DFT results

Compound, Space group, Case, Theory, Remark, "Closest ruthenium–arsenic distance, charge state -1 [angstrom]", "Ru displacement from the ideal lattice site, charge state -1 [angstrom]"
tetragonal Al2 As1 Sb1, P-4m2, "Ru-for-Al substitution (Ru_{Al}), an ordered alloy", r²SCAN+rVV10, this charge state isn't settled, 2.41, 0.32